DFT results

Ta₃SiC₄ in P4̄3m
functional: DFT-PBEsol
average DOS within approximately ±0.4 eV of the Fermi level: 0.539 states/eV per atom